Calculated properties

| compound | system | method | remark | result |
|---|---|---|---|---|
| gas-phase dissociation BMe2(OH2) → BMe(OH2) + CH3 | - | PBE0-D3(BJ)//ωB97X-D3(BJ) | not checked against measurements; a ligand is only loosely held, with no true bond | bond dissociation energy at 0 K 3.45 eV |
| 2H-aluminum nitride | Li_Al center, ground-state structure at each charge state q | HSE06 | not checked against measurements | relaxation volume (charge -1, Fermi level at the valence band top) 3.6 Å³; relaxation volume (charge -1, Fermi level at the conduction band bottom) -3.3 Å³; slope of the formation energy with tensile biaxial strain in the (001) plane (charge -1, Fermi level at the valence band top) -233 meV/%; slope of the formation energy with tensile strain under uniaxial stress along [100] (charge -1, Fermi level at the valence band top) -83 meV/% |
| intact Ga–O bond near the amorphous HfO₂/amorphous InGa₃Zn₂O₈ interface | 2.2 Å into the amorphous InGa3Zn2O8 from interface 1, total charge 0, reaction: Ga-O + NH3 → Ga-NH2 + H-O | r²SCAN | one path at one site in one model; the products have a lower arrangement; not checked against measurements | reaction energy (final less initial state) 1.02 eV |
| zinc-blende aluminum arsenide | Be_Al center, charge -1, Td symmetry, local vibrational mode: the only one, 3-fold degenerate | r²SCAN | - | share of the mode's kinetic energy (on the defect's Be) 0.87 |
| N_O defect in melt-quenched amorphous InGaZnO₄ (quench rate: 270 K/ps) | replacing O that had bonds to Ga (1.84 Å), Zn (1.98 and 2.15 Å) and In (2.20 Å), n-type limit (EF at CBM), ½N₂ and ½O₂ reservoirs | HSE06 | a learned potential made the glass; not checked against measurements, and a related check on crystals missed; one site in one model | formation energy (charge +1) 6.00 eV; formation energy (charge -1) 3.69 eV |
| cubic aluminum phosphide | Fᵢ center | r2SCAN with HSE06 band edges | a lower state may be missing | highest stable charge 1 e; lowest stable charge -1 e |
| a 4-atom In cluster on monolayer MoS2 | lowest form found, unreacted with the surface | r2SCAN+rVV10 | this method missed its lab check; a larger cell may hold a lower, longer shape | binding energy per atom against isolated adatoms (positive if bound) 0.46 eV; energy to detach one atom as an isolated adatom 1.09 eV; binding energy per atom against free atoms (positive if bound) 1.80 eV; energy to split into adsorbed clusters of 2 and 2 atoms 1.43 eV |
| the reaction Al(CH3)2Cl* → Al(CH3)2* + Cl* on Al-terminated θ-CuAl2(001) precovered with 21.9 Cu per nm² | 1.46 nm² cell | harmonic transition-state theory on RPBE//rev-vdW-DF2 | the surface itself rearranges; the layer rearranges into a lower form than its reference; an adsorbed state may be short-lived; the layer has a lower arrangement that the search missed; the barrier may be too high, as the path starts above the reactants' lowest state; counts from the reactant's rearranged layer; the top may be too high, as its layer is in a higher form than the reactant's; the layer is metastable | log10 of the backward rate constant in s⁻¹ (300 °C, per site at unit coverages) 0.9 |
| initially bare bixbyite Y2O3(111), after replacing 1.5 O per nm² by 2 Cl each | reaction O(surface) + Cl2(g) → 2 Cl(surface) + 1/2 O2(g), 1.94 nm² cell | RPBE//r2SCAN+rVV10 | not checked against measurements | mean reaction energy (from zero up to this coverage) -2.34 eV |
| rearranged form of bare β-Si3N4(0001), after replacing 2 N by 3 O at 4.0 places per nm² | A = 1.50 nm² per surface cell | r2SCAN+rVV10 | a rebuilt layer, which a real surface needn't reach | shift of the vacuum level from the unmodified surface (against the potential deep in the slab) 0.29 eV |
| gas-phase reaction AlEt → Al + Et | - | a collision-limit estimate on r2SCAN-D4//PBE0-D3(BJ) | not checked against measurements | log10 of an upper bound on the high-pressure rate constant in s⁻¹ (200 °C) -10.3; log10 of an upper bound on the high-pressure rate constant in s⁻¹ (300 °C) -5.6; log10 of an upper bound on the high-pressure rate constant in s⁻¹ (400 °C) -2.3 |
| gaseous Al(C2H5)2F | p = 10 Pa, p(N₂) = 100 Pa | unimolecular rate theory on CCSD(T)//PBE0-D3(BJ) | the same calculation in ωB97M-V missed its lab check on main-group rates | log10 of the total one-step unimolecular decomposition rate in s⁻¹ (100 °C) -8.4; log10 of the total one-step unimolecular decomposition rate in s⁻¹ (200 °C) -4.0; log10 of the total one-step unimolecular decomposition rate in s⁻¹ (300 °C) -1.0; log10 of the total one-step unimolecular decomposition rate in s⁻¹ (400 °C) 1.1; temperature at which the total one-step unimolecular decomposition rate reaches 0.01 s⁻¹ 260 °C |